Computed values

Formula & Symmetry & Case & Functional & Density of states within about 0.4 eV of the Fermi level [states/eV per atom] \\
\hline
platinum nickel silicide (PtNiSi₂) & Pmn2₁, no. 31 & Pd_Ni, substituted fraction x = 1/8 & DFT-r2SCAN & 0.276 \\